Simulation summary

- rhombohedral H4MnAs3NS6 in R3, rhombohedral, +2.25% biaxial strain in the (0001) plane, other dimensions held: r2SCAN (remark: doubtful) hole effective mass mh* harmonically averaged over directions 2.272 m0
- α-AgGaO2 in R-3m, rhombohedral, +0.75% biaxial strain in the (0001) plane: r2SCAN (remark: doubtful) hole effective mass mh* harmonically averaged over directions 0.730 m0